{"compound": "In₅N₄P", "space_group": "R3m, rhombohedral", "system": "-2.25% axial strain in the [0001] direction", "method": "r2SCAN", "softest optical mode frequency at q = 0 (negative if unstable) [cm-1]": 37.75}